DFT results

Crystal, Space group, Case, Method, Result
cubic Laves phase HfFe2, -, "point defect Ta_Hf, 12.5% Ta", r2SCAN, electronic density of states near the Fermi level (within about 0.4 eV) 0.507 states/eV per atom; near-EF spin polarization -0.75 %; net magnetic moment of the simulation cell (spin only) 29.27 μ_B; largest atomic spin magnetic moment 2.433 μ_B
titanium tantalum indium carbide (Ti3TaIn2C2), P3m1, "point defect Zr_Ta, 1 in 4", PBEsol, electronic density of states near the Fermi level (within about 0.4 eV) 0.378 states/eV per atom
W-Al compound WAl5, P6322, -, LDA, electronic density of states near the Fermi level (within about 0.4 eV) 0.197 states/eV per atom
Sr-Rh-Cu compound Sr3Rh2Cu, R-3c, "point defect Rh_i^0, 24-atom cell", LDA, electronic density of states near the Fermi level (within about 0.4 eV) 0.785 states/eV per atom
PdAuAgSn2, P3m1, -, HISS, electronic density of states near the Fermi level (within about 0.4 eV) 0.256 states/eV per atom
W-Cr compound WCr5, P-1, -, WC, electronic density of states near the Fermi level (within about 0.4 eV) 0.781 states/eV per atom
niobium titanium carbide (Nb2Ti3C5), R-3m, "point defect Ge_C (site 2 of 3), 1 in 20", PBEsol, electronic density of states near the Fermi level (within about 0.4 eV) 0.315 states/eV per atom
Ca-Au-Zn compound CaAu6Zn6, C2/m, "point defect Ag_Zn (site 2 of 2), 1 in 12", r²SCAN+D3(BJ)-ATM, electronic density of states near the Fermi level (within about 0.4 eV) 0.282 states/eV per atom
Be-Mo compound Be12Mo, I4/mmm, "point defect V_Be^0 (12-fold site), 52-atom cell", r2SCAN, electronic density of states near the Fermi level (within about 0.4 eV) 0.174 states/eV per atom
zirconium rhodium phosphide (ZrRh5P), P4/mmm, "point defect H_i^0, 28-atom cell", r²SCAN+SOC, electronic density of states near the Fermi level (within about 0.4 eV) 0.630 states/eV per atom
yttrium arsenide (Y5As3), P63/mcm, "point defect Hf_Y (15-fold site), 1 in 20", PBEsol, electronic density of states near the Fermi level (within about 0.4 eV) 0.678 states/eV per atom
nickel zinc carbide (Ni6Zn2C), Fm-3m, -, LDA, electronic density of states near the Fermi level (within about 0.4 eV) 0.481 states/eV per atom